RbBSe$_{3}$(010) (P2$_{1}$/c), 6.1 Å thick film / HSE06@PBE / E$_{vac}$ − E$_{VBM}$ 4.39 eV
ZnMgO$_{2}$(100) (C2/m), 6.4 Å thick film / DFT (PBE) / E$_{vac}$ − E$_{VBM}$ 5.19 eV
AlGaAsP (I2$_{1}$2$_{1}$2$_{1}$) / DFT-LDA / atomic volume 21.2 Å^3/atom
IrLaSi$_{3}$(100) (I4mm), 8.5 Å thick film / DFT (PBEsol) / E$_{surf}$ 1.44 J m-2
awaruite (Ni$_{3}$Fe) / rev-vdW-DF2 / magnetic moment 1.18 Bohr magnetons per atom; vs experimental value: saturation moment per atom = 1.22 μB (single crystal, 300 K, atomically ordered, volume magnetization)
CdHgZn2S4 (Cm), (010) surface, 7.9 Å film / r2SCAN meta-GGA (remark: doubtful: it includes the strain energy of another functional's geometry) / E$_{surf}$ 0.31 J m-2
AlGaNAs (P3m1) / r²SCAN+D3(BJ) / average DOS within approximately ±0.4 eV of the Fermi level 0.076 states/eV per atom
CuPdLa$_{2}$Sb$_{4}$ (P$\bar{4}$m2), Sb$_\text{Cu}^{0}$, 32-atom supercell, referenced to the pure elements / PET-OMAD-S (machine-learned potential) / formation enthalpy 0.97 eV